Simulation summary

Formula, Symmetry, Functional, Bulk modulus B [GPa]
Pb5CdSe3Te3, P3m1, PBEsol0, 54
MgZn5Te6, P3m1, MACE-MPA-0+D3(BJ) (machine-learned potential), 50
Ca3In6BiSb2, C2/m, PET-OMat-S (machine-learned potential), 37
orthorhombic CoHfNiTa, #38, hybrid DFT (HSE06), 202
hexagonal As2NbZr, #187, PET-OMat-S (machine-learned potential), 128
orthorhombic Cu2LaNi3, #65, MACE-MPA-0 (machine-learned potential), 108
monoclinic Br4Cl2NaTeTl, #5, DFT-PBEsol, 13
orthorhombic B2CoFe, #38, MACE-MPA-0 (machine-learned potential), 245
BeCu2GeSe4, I-42m, PET-OMAD-S (machine-learned potential), 70
ZrPd2In, Fm-3m, PET-OMAD-S (machine-learned potential), 142
cubic As3B4P, #215, DFT (LDA), 156
Ga5PSb4, R3m, PET-OMAD-S (machine-learned potential), 52
tetragonal ordered In0.2Al0.8P, #82, SevenNet-l3i5 (machine-learned potential), 75
orthorhombic O3Sr2Zn, #71, DFT (LDA), 116
cubic AuBaBiSr, #216, PET-MAD-S 1.6 (machine-learned potential), 32
tetragonal CoCu2In, #123, MACE-MPA-0 (machine-learned potential), 120
tetragonal NbNi6Sn, #123, PET-OMat-S (machine-learned potential), 182
TiIrGe, P63/mmc, DFT-PBEsol, 211
monoclinic ordered AlSb0.6As0.4, #8, MACE-MPA-0 (machine-learned potential), 60
monoclinic Br4HgSnTl2, #12, PET-MAD-S 1.6 (machine-learned potential), 16
tetragonal AgIn2LiTe4, #82, PET-OMAD-S (machine-learned potential), 33
hexagonal Hg2MgSe3, #186, PET-MAD-S 1.6 (machine-learned potential), 47
monoclinic Li2ScSe4Y, #10, PET-MAD-S 1.6 (machine-learned potential), 43
tetragonal Al4As2InN3, #119, DFT (LDA), 123
monoclinic ordered TiS0.5Se0.5Te, #6, rVV10, 34
trigonal Ba3O9Sc2Zr, #164, MACE-MPA-0 (machine-learned potential), 122
monoclinic ordered Mg0.25Cd0.25Hg0.25Zn0.25O, #8, DFT-PBEsol, 111
orthorhombic CuSnTiZn, #47, hybrid DFT (HSE06), 111
trigonal Cd5Se2Te4Zn, #156, Stillinger-Weber (force field), 48
AlNb2Mo2W, Cm, DFT (r2SCAN), 214
orthorhombic AuBr3ClRb2, #38, DFT-PBEsol, 11
tetragonal La4P3Se, #139, SevenNet-0 (machine-learned potential), 70